DFT results

When an Y dopant on a Bi site in rhombohedral Bi2Se3 is calculated with r2SCAN+rVV10, the yttrium Bader net charge at a total defect charge of 0 is 1.94 e.
We ran r2SCAN+rVV10 on a top Y atom (originally bonded to 5 O) carrying 2 CH3COO (the surface has 2 H on its O atoms) on (111)-oriented bixbyite Y2O3 with a clean surface (surface unit cell of 1.94 nm²) (remark: a state may be metastable) and found that its q_Bader(Y) is 2.20 e, its Σq_Bader over the ligands is -1.70 e, its outward relaxation of the Y atom is 0.01 Å, its shortest bond distance from the Y atom to the surface is 2.10 Å and its Nb(Y–surface), remaining is 4.